Relaxed structures from a DFT study of an ordered monolayer of the thiol C6H5F9S (R-SH → RS* + ½ H2, R = 1H,1H,2H,2H-perfluorohexyl) on bare Co(0001)

They can include metastable forms, forms that only their symmetry keeps from distorting, and reference structures, such as a clean host or a free molecule. Many lattices were held, and may come from another functional. Learned potentials proposed many of the starting structures, and made any amorphous part.

A slab (12 C, 40 Co, 18 F, 8 H and 2 S atoms, net moment 65.4 μB), relaxed in rev-vdW-DF2 with the first 20 atoms held:
80
Lattice="1.2316 10.6666 0 -4.9267 0 0 0 0 36" pbc="T T F"
Co -2.463 1.422 1
Co 0 1.422 1
Co -3.695 3.555 1
Co -1.232 3.555 1
Co -2.463 5.689 1
Co 0 5.689 1
Co -3.695 7.822 1
Co -1.232 7.822 1
Co -2.463 9.955 1
Co 0 9.955 1
Co -3.695 0.711 3.001
Co -1.232 0.711 3.001
Co -2.463 2.844 3.001
Co 0 2.844 3.001
Co -3.695 4.978 3.001
Co -1.232 4.978 3.001
Co -2.463 7.111 3.001
Co 0 7.111 3.001
Co -3.695 9.244 3.001
Co -1.232 9.244 3.001
Co -2.466 1.43 5.027
Co -0.005 1.426 5.023
Co -1.24 3.556 5.033
Co -2.481 5.698 5.039
Co -0.002 5.683 5.029
Co -1.239 7.822 5.032
Co -2.472 9.955 5.039
Co -0.004 9.954 5.035
Co -3.686 3.563 5.06
Co -3.687 7.835 5.052
Co -3.694 0.708 6.945
Co -1.232 0.714 6.949
Co -1.249 4.991 6.945
Co 0.009 7.099 6.944
Co -2.446 2.82 7.036
Co -0.003 2.832 6.97
Co -3.741 4.973 7.041
Co -2.444 7.105 7.02
Co -3.718 9.266 7.045
Co -1.221 9.259 6.965
S -2.814 8.328 8.823
S -3.17 3.826 8.86
H -0.331 2.521 9.236
H 0.09 7.095 9.47
C -4.382 2.799 9.855
C -3.96 7.474 10.023
H -3.822 1.885 10.103
H -3.382 6.62 10.408
H -0.153 9.187 10.769
H -0.605 4.358 10.867
C 0.114 3.556 11.109
C 0.571 8.44 11.136
H -3.473 8.976 11.518
F -1.682 2.042 11.567
H -3.942 4.014 11.603
F -1.183 7.004 11.891
C -0.538 2.614 12.11
C -0.045 7.688 12.302
F -4.616 1.571 12.415
F -4.094 6.734 12.774
F -2.002 4.163 13.139
F -1.527 9.364 13.069
C -0.951 3.329 13.44
C -0.449 8.621 13.49
F 0.587 9.481 13.732
F 0.097 4.102 13.855
F -2.397 1.613 14.237
C -1.361 2.41 14.634
F -1.819 7.024 14.603
C -0.813 7.918 14.837
F -0.301 1.623 14.981
F 0.279 7.243 15.302
F -2.34 9.611 15.645
F -2.811 4.019 15.713
C -1.8 3.155 15.941
C -1.273 8.864 15.998
F -0.269 9.687 16.371
F -0.76 3.832 16.475
F -2.217 2.227 16.834
F -1.617 8.093 17.055

A slab (12 C, 40 Co, 18 F, 8 H and 2 S atoms, net moment 64.8 μB), relaxed in rev-vdW-DF2 with the first 20 atoms held:
80
Lattice="-7.39 -4.2666 0 1.2317 -6.3999 0 0 0 36" pbc="T T F"
Co -6.158 -9.244 1
Co -4.927 -7.111 1
Co -2.463 -7.111 1
Co -6.158 -4.978 1
Co -3.695 -4.978 1
Co -1.232 -4.978 1
Co -4.927 -2.844 1
Co -2.463 -2.844 1
Co 0 -2.844 1
Co -1.232 -0.711 1
Co -6.158 -7.822 3.001
Co -3.695 -7.822 3.001
Co -4.927 -5.689 3.001
Co -2.463 -5.689 3.001
Co 0 -5.689 3.001
Co -6.158 -3.555 3.001
Co -3.695 -3.555 3.001
Co -1.232 -3.555 3.001
Co -2.463 -1.422 3.001
Co 0 -1.422 3.001
Co -6.166 -9.245 5.014
Co -3.704 -9.243 5.011
Co -4.929 -7.104 5.038
Co -2.468 -7.111 5.048
Co -0.009 -7.111 5.036
Co -6.169 -4.985 5.028
Co -3.704 -4.982 5.04
Co -1.247 -4.97 5.018
Co -0.014 -2.842 5.043
Co -2.461 -2.84 5.057
Co -4.939 -9.952 6.943
Co -6.156 -7.836 6.949
Co 0.02 -5.676 6.946
Co -3.713 -3.543 6.947
Co -3.705 -7.87 6.991
Co -1.232 -7.777 7.02
Co -4.98 -5.657 7.006
Co -2.438 -5.658 6.997
Co -1.204 -3.591 7.027
Co -0.024 -1.419 6.994
S -3.653 -6.453 8.622
S -1.288 -2.236 8.777
H -6.471 -6.682 9.794
H -7.086 -5.009 9.871
C 0.044 -1.799 10.039
C -3.109 -6.829 10.346
H -2.01 -6.789 10.331
H -4.268 -2.609 10.381
H -4.684 -8.337 10.529
C -3.63 -8.189 10.818
H -3.494 -6.002 10.959
F 0.153 -4.308 11.274
F -1.989 -3.787 11.418
C -0.411 -1.988 11.48
H -1.293 -1.373 11.712
C -0.733 -3.422 11.864
H -6.986 -5.905 12.137
C -3.544 -8.228 12.332
F -4.482 -4.187 12.487
F -5.295 -9.788 12.62
F -2.249 -7.979 12.737
F -4.329 -7.218 12.852
C -5.232 -3.16 12.999
F -0.348 -5.992 13.401
C -0.666 -3.633 13.416
F -2.415 -5.238 13.617
F 0.63 -3.429 13.798
C -1.12 -5.018 13.969
F -1.428 -2.663 14.005
C -5.142 -3.203 14.566
F -6.812 -4.931 14.818
F -3.854 -2.982 14.947
F -4.712 -5.534 14.99
F -4.684 -8.609 15.083
C -5.588 -4.543 15.246
C -1.039 -5.207 15.523
F -1.405 -6.479 15.806
F 0.212 -5.003 15.987
F -1.875 -4.363 16.161
F -5.638 -4.347 16.582

A slab (12 C, 40 Co, 18 F, 8 H and 2 S atoms, net moment 64.9 μB), relaxed in rev-vdW-DF2 with the first 20 atoms held:
80
Lattice="1.2316 10.6666 0 -4.9267 0 0 0 0 36" pbc="T T F"
Co -2.463 1.422 1
Co 0 1.422 1
Co -3.695 3.555 1
Co -1.232 3.555 1
Co -2.463 5.689 1
Co 0 5.689 1
Co -3.695 7.822 1
Co -1.232 7.822 1
Co -2.463 9.955 1
Co 0 9.955 1
Co -3.695 0.711 3.001
Co -1.232 0.711 3.001
Co -2.463 2.844 3.001
Co 0 2.844 3.001
Co -3.695 4.978 3.001
Co -1.232 4.978 3.001
Co -2.463 7.111 3.001
Co 0 7.111 3.001
Co -3.695 9.244 3.001
Co -1.232 9.244 3.001
Co -2.467 1.426 5.021
Co -0.004 1.427 5.023
Co -3.702 3.552 5.017
Co -1.236 3.557 5.044
Co -2.462 5.684 5.02
Co -0.004 5.696 5.028
Co -3.701 7.829 5.039
Co -1.221 7.828 5.049
Co -2.463 9.948 5.023
Co -0.002 9.956 5.04
Co -3.718 0.707 6.942
Co -3.688 4.986 6.944
Co -2.458 7.115 6.94
Co -1.24 0.714 6.957
Co -2.528 2.8 6.988
Co 0.033 2.817 6.995
Co -1.232 5.046 6.995
Co 0.039 7.089 7.023
Co -3.699 9.266 6.998
Co -1.256 9.289 7.009
S -1.266 3.555 8.559
S 0.047 8.485 8.728
H -2.706 8.374 9.828
H -4.447 0.097 10.129
C -3.711 8.642 10.184
C -1.16 3.497 10.393
H -0.733 5.63 10.525
H -0.152 3.123 10.627
H -1.907 2.765 10.731
H -2.441 5.208 10.823
C -3.764 10.051 10.77
H 0.118 10.391 10.85
H 0.86 7.897 10.909
C -1.401 4.882 10.986
F -1.801 9.771 12.095
C -3.159 10.051 12.165
F -3.751 1.663 12.354
C -1.117 4.81 12.475
F 0.217 4.492 12.665
F -0.627 7.102 12.719
F -0.932 1.138 12.806
F -3.729 9.058 12.926
C -4.561 0.724 12.951
F -1.861 3.802 13.04
F -2.724 6.449 13.029
C -1.415 6.116 13.258
C -4.24 0.658 14.481
F -2.957 0.215 14.628
F -3.562 2.942 14.805
C -1.18 6.06 14.803
F 0.113 5.694 15.041
F -0.627 8.372 15.107
F 1.068 10.444 15.079
C -4.372 1.986 15.29
F -0.721 2.432 15.27
F -2.012 5.127 15.346
F -2.717 7.784 15.455
C -1.429 7.394 15.572
F -4.023 1.731 16.573
F -1.155 7.191 16.88

A slab (6 C, 24 Co, 9 F, 4 H and 1 S atoms, net moment 39 μB), relaxed in rev-vdW-DF2 with the first 12 atoms held:
44
Lattice="-1.2317 6.3999 0 -4.9267 0 0 0 0 36" pbc="T T F"
Co -4.927 1.422 1
Co -2.463 1.422 1
Co -3.695 3.555 1
Co -1.232 3.555 1
Co -4.927 5.689 1
Co -2.463 5.689 1
Co -3.695 0.711 3.001
Co -1.232 0.711 3.001
Co -4.927 2.844 3.001
Co -2.463 2.844 3.001
Co -3.695 4.978 3.001
Co -1.232 4.978 3.001
Co -4.923 1.429 5.033
Co -2.458 1.43 5.023
Co -3.69 3.552 5.029
Co -4.924 5.689 5.027
Co -2.456 5.689 5.035
Co -1.226 3.561 5.055
Co -3.682 0.71 6.95
Co -1.235 0.709 6.959
Co -4.885 2.812 7.005
Co -2.493 2.824 7
Co -3.691 4.998 6.954
Co -1.229 5.043 7.02
S -1.268 3.585 8.624
H -3.745 3.129 9.767
C -1.77 3.727 10.421
F -2.173 0.903 10.458
H -1.785 4.807 10.62
C -3.132 3.098 10.687
F -4.352 1.079 10.86
H -0.963 3.262 10.999
C -3.12 1.648 11.133
H -3.668 3.677 11.457
F -4.685 5.538 12.506
C -2.875 1.465 12.664
F -2.552 6.065 12.807
F -1.8 2.232 13.034
C -2.6 0.004 13.142
F -3.973 1.946 13.329
C -3.996 6.167 14.677
F -3.522 4.936 14.981
F -5.295 6.226 15.039
F -2.066 0.689 15.376

A slab (6 C, 24 Co, 9 F, 4 H and 1 S atoms, net moment 39 μB), relaxed in rev-vdW-DF2 with the first 12 atoms held:
44
Lattice="-1.2317 6.3999 0 -4.9267 0 0 0 0 36" pbc="T T F"
Co -4.927 1.422 1
Co -2.463 1.422 1
Co -3.695 3.555 1
Co -1.232 3.555 1
Co -4.927 5.689 1
Co -2.463 5.689 1
Co -3.695 0.711 3.001
Co -1.232 0.711 3.001
Co -4.927 2.844 3.001
Co -2.463 2.844 3.001
Co -3.695 4.978 3.001
Co -1.232 4.978 3.001
Co -4.92 1.432 5.02
Co -2.456 1.424 5.023
Co -3.692 3.566 5.047
Co -1.218 3.564 5.045
Co -4.919 5.69 5.045
Co -2.453 5.688 5.018
Co -1.224 0.725 6.948
Co -3.685 0.732 6.956
Co -4.929 2.801 7.017
Co -2.456 2.834 6.956
Co -3.649 5.026 7.005
Co -1.247 5.006 7.004
S -4.929 4.256 8.622
H -2.392 3.534 9.713
C -5.388 4.235 10.425
F -0.797 1.394 10.479
C -1.814 3.563 10.656
H -5.392 5.29 10.733
F -2.97 1.518 10.924
H -4.567 3.712 10.928
C -1.75 2.131 11.152
H -2.409 4.145 11.378
F -3.201 6.057 12.629
C -1.464 2.007 12.683
F -4.772 0.264 12.828
F -5.337 2.825 13.003
C -1.122 0.573 13.2
F -2.565 2.47 13.357
C -1.217 0.388 14.748
F -1.919 5.587 15.075
F -2.503 0.417 15.158
F -0.527 1.36 15.385

A slab (6 C, 24 Co, 9 F, 4 H and 1 S atoms, net moment 39.1 μB), relaxed in rev-vdW-DF2 with the first 12 atoms held:
44
Lattice="-1.2317 6.3999 0 -4.9267 0 0 0 0 36" pbc="T T F"
Co -4.927 1.422 1
Co -2.463 1.422 1
Co -3.695 3.555 1
Co -1.232 3.555 1
Co -4.927 5.689 1
Co -2.463 5.689 1
Co -3.695 0.711 3.001
Co -1.232 0.711 3.001
Co -4.927 2.844 3.001
Co -2.463 2.844 3.001
Co -3.695 4.978 3.001
Co -1.232 4.978 3.001
Co -4.923 1.42 5.022
Co -2.46 1.43 5.022
Co -3.683 3.56 5.045
Co -4.922 5.683 5.027
Co -2.459 5.688 5.043
Co -1.234 3.563 5.052
Co -3.693 0.715 6.949
Co -1.231 0.734 6.956
Co -4.924 2.835 6.951
Co -2.48 2.805 7.026
Co -3.7 4.995 7.001
Co -1.209 5.02 7.014
S -2.532 4.214 8.701
H -4.895 2.766 9.477
H -4.122 5.177 10.228
C -3.535 4.251 10.296
F -2.615 1.519 10.482
C -4.463 3.055 10.458
F -4.676 0.713 10.697
C -3.859 1.782 11.026
H -5.318 3.332 11.098
H -2.801 4.353 11.107
C -3.691 1.772 12.581
F -1.993 0.102 12.732
F -2.772 2.741 12.908
F -5.33 5.823 12.915
C -3.222 0.428 13.231
F -4.888 2.118 13.15
C -3.105 0.438 14.791
F -2.294 1.427 15.219
F -3.817 5.651 15.183
F -4.32 0.586 15.361

A slab (6 C, 28 Co, 9 F, 4 H and 1 S atoms, net moment 45.3 μB), relaxed in rev-vdW-DF2 with the first 14 atoms held:
48
Lattice="-6.1583 2.1333 0 -4.9267 -4.2666 0 0 0 36" pbc="T T F"
Co -7.39 -2.844 1
Co -4.927 -2.844 1
Co -8.622 -0.711 1
Co -6.158 -0.711 1
Co -3.695 -0.711 1
Co -1.232 -0.711 1
Co -4.927 1.422 1
Co -6.158 -3.555 3.001
Co -9.853 -1.422 3.001
Co -7.39 -1.422 3.001
Co -4.927 -1.422 3.001
Co -2.463 -1.422 3.001
Co -6.158 0.711 3.001
Co -3.695 0.711 3.001
Co -7.387 -2.845 5.03
Co -4.931 -2.849 5.025
Co -8.622 -0.706 5.032
Co -6.162 -0.703 5.033
Co -3.689 -0.71 5.027
Co -4.934 1.419 5.038
Co -1.23 -0.711 5.067
Co -4.922 -1.424 6.95
Co -6.155 -3.474 7.013
Co -9.839 -1.418 6.96
Co -7.402 -1.428 6.96
Co -2.529 -1.445 7.021
Co -6.098 0.663 7.038
Co -3.699 0.721 6.96
S -1.257 -0.681 8.593
H -3.599 0.134 9.975
F -6.62 -2.157 10.262
C -1.663 -0.764 10.401
H -8.043 0.309 10.573
C -2.863 0.091 10.802
H -0.737 -0.498 10.926
F -8.66 -1.999 11.145
C -7.481 -2.737 11.17
H -3.376 -0.373 11.66
F -5.876 -0.411 12.091
C -6.871 -2.535 12.597
F -5.669 -3.201 12.657
C -6.612 -1.061 13.048
F -7.808 -0.417 13.194
F -7.722 -3.107 13.505
F -4.545 -1.315 14.251
C -5.823 -0.891 14.388
F -5.804 0.424 14.708
F -6.409 -1.576 15.392

A slab (6 C, 28 Co, 9 F, 4 H and 1 S atoms, net moment 45.4 μB), relaxed in rev-vdW-DF2 with the first 14 atoms held:
48
Lattice="-6.1583 2.1333 0 -4.9267 -4.2666 0 0 0 36" pbc="T T F"
Co -7.39 -2.844 1
Co -4.927 -2.844 1
Co -8.622 -0.711 1
Co -6.158 -0.711 1
Co -3.695 -0.711 1
Co -1.232 -0.711 1
Co -4.927 1.422 1
Co -6.158 -3.555 3.001
Co -9.853 -1.422 3.001
Co -7.39 -1.422 3.001
Co -4.927 -1.422 3.001
Co -2.463 -1.422 3.001
Co -6.158 0.711 3.001
Co -3.695 0.711 3.001
Co -7.395 -2.848 5.032
Co -4.923 -2.845 5.037
Co -8.628 -0.717 5.032
Co -6.16 -0.706 5.032
Co -3.699 -0.705 5.03
Co -1.226 -0.711 5.024
Co -4.926 1.425 5.067
Co -2.457 -1.423 6.95
Co -6.168 -3.547 6.96
Co -7.376 -1.423 6.958
Co -4.937 -1.427 6.961
Co -9.852 -1.349 7.031
Co -6.221 0.687 7.016
Co -3.637 0.663 7.025
S -4.928 1.379 8.61
H -5.858 0.052 10.374
C -5.122 0.869 10.391
F -9.095 -0.484 10.606
H -4.147 0.471 10.699
H -5.224 -3.868 10.843
C -10.537 -2.277 11.3
C -9.469 -1.269 11.679
F -8.322 -1.908 12.119
F -2.553 -0.5 12.212
H -5.975 1.539 12.237
F -4.947 -1.844 12.402
C -3.787 -2.451 12.823
C -2.796 -1.333 13.271
F -7.77 0.235 13.656
F -4.08 -3.216 13.923
F -4.459 0.164 14.167
C -3.277 -0.43 14.455
F -2.349 0.534 14.66
F -3.415 -1.146 15.589

A slab (6 C, 28 Co, 9 F, 4 H and 1 S atoms, net moment 45.4 μB), relaxed in rev-vdW-DF2 with the first 14 atoms held:
48
Lattice="-6.1583 2.1333 0 -4.9267 -4.2666 0 0 0 36" pbc="T T F"
Co -7.39 -2.844 1
Co -4.927 -2.844 1
Co -8.622 -0.711 1
Co -6.158 -0.711 1
Co -3.695 -0.711 1
Co -1.232 -0.711 1
Co -4.927 1.422 1
Co -6.158 -3.555 3.001
Co -9.853 -1.422 3.001
Co -7.39 -1.422 3.001
Co -4.927 -1.422 3.001
Co -2.463 -1.422 3.001
Co -6.158 0.711 3.001
Co -3.695 0.711 3.001
Co -7.384 -2.847 5.034
Co -8.628 -0.716 5.02
Co -6.16 -0.707 5.016
Co -3.697 -0.712 5.024
Co -1.231 -0.708 5.046
Co -4.935 1.43 5.049
Co -4.931 -2.849 5.056
Co -7.383 -1.414 6.949
Co -6.206 -3.538 7.024
Co -9.805 -1.405 7.023
Co -4.925 -1.411 6.958
Co -2.481 -1.43 6.958
Co -6.168 0.673 7.006
Co -3.702 0.703 6.962
S -6.058 2.075 8.672
H -4.421 0.912 9.997
H -6.532 -0.459 10.232
C -5.378 1.387 10.264
F -2.403 -1.107 10.461
H -10.118 -2.016 10.912
C -6.293 0.368 10.924
C -1.441 -1.195 11.455
H -5.747 -0.064 11.779
F -1.272 0.081 11.954
F -4.345 -2.029 12.069
F -8.176 -1.245 12.189
C -8.182 0.064 12.609
C -3.47 -1.724 13.079
F -3.563 -0.385 13.341
F -7.341 0.167 13.686
F -10.007 -1.69 14.185
C -3.967 -2.486 14.351
F -5.272 -2.188 14.548
F -3.27 -2.113 15.444
